* ordered Ga0.5Al0.5N [P3m1], under uniaxial strain of -2.25% in the [0001] direction, other dimensions fixed: HSE06@PBE computed smallest direct gap 4.189 eV